Crystal & Case & Method & Remark & Result \\
\hline
amorphous In-Ga-Zn-O (In:Ga:Zn = 3:1:2) & In atom (bonded to 5 O and 1 H; to 6 O without the defect; 1.96 Å from the defect) at an O vacancy holding one H (charge +1; as H on metal; the missing O was bonded to 2 In, 1 Ga and 1 Zn; nearest metals Zn at 1.8 Å, In at 2.0 Å, In at 2.1 Å, Ga at 2.8 Å and Ga at 3.5 Å) & DFT-r2SCAN & such values missed their lab check, which had only other elements; a learned potential made the glass & indium-115 quadrupolar coupling C_Q 205 MHz; electric-field-gradient (EFG) asymmetry η 0.71 \\
single Mo_Al defect 1.1 Å beneath the Al-terminated Al₃Ta(110) surface & - & BEEF-vdW on rescaled rev-vdW-DF2 geometries & the same calculation in rev-vdW-DF2 missed its lab check on pure metals & substitution energy of Mo for Al relative to bulk Mo and bulk Al 1.03 eV; segregation energy ΔE_seg referenced to a like site 4.0 Å beneath the surface (negative values favour this site) -0.33 eV \\
self-supporting (001)-cut sheet of tetragonal anatase (I41/amd) TiO₂ made up of 6 layers of cations & 2×2 cell, with 6 H2O taken up on each face per 57 Å² cell & r2SCAN+rVV10 & not checked against measurements; some molecules are loosely bound and turn easily; sensitive to the arrangement of H & size of the vacuum-level shift from one face to the other 0.07 eV; ionisation energy minus that of the adsorbate-free film (taken from the bulk valence band edge, mean of both sides) -0.92 eV \\
gas-phase abstraction TiCpCl3 + H → TiCpCl2 + HCl & - & CCSD(T)//ωB97X-D3(BJ) & the same calculation in ωB97M-V missed its lab check on transition metals' reaction enthalpies & enthalpy change of the reaction at 298 K -77.7 kJ mol⁻¹ \\